* hexagonal NiRu2Sc3Sn3 [P-62m, No. 189]: DFT-r2SCAN near-Fermi-level density of states (DOS, window half-width ≈ 0.2 eV) 0.621 states/eV per atom
* Mg2Sc2Zr, (001) film, about 11 Å thick (on the ordered crystal's own axes), with Li for the outermost Mg: DFT-r2SCAN near-Fermi-level density of states (DOS, window half-width ≈ 0.2 eV) 1.019 states/eV per atom